With r2SCAN, we obtain for a neutral interstitial H atom in orthorhombic CuFe2S3 (Pnma) (24-atom simulation cell) (remark: doubtful: the cells may be in different spin or electronic states, so their differences needn't come from the stated change) a density of states within about 0.4 eV of the Fermi energy of 0.519 states/eV per atom.
Calculations on a (100)-oriented film of BaGePRh2 (thickness of about 8 Å, with substitution of the outermost Rh by Co) with HSE06 yield an electron work function of 3.67 eV.